Simulation summary

rev-vdW-DF2 predicts that the reaction Al(C2H5)2(Cp)* → Al(C2H5)2* + (Cp)* on Al-terminated Ni2Al3(10-11) (remark: this method missed its lab check; an adsorbate's ring lies on the surface, and has nearly left its metal; the barrier may be too low, as DFT didn't follow the whole path) has a forward activation barrier from the adsorbed reactant of 0.25 eV.
RPBE//rev-vdW-DF2 gives the surface reaction CH3CH2OH_ads → CH3CHOH_ads + H_ads on Mo(110) with 2.7 × 10¹⁴ cm⁻² of preadsorbed CH2CHCH2 (1.12 nm² surface supercell) (remark: the reactant is unbound in this method, so this means little) a forward activation barrier from the adsorbed reactant of 0.84 eV.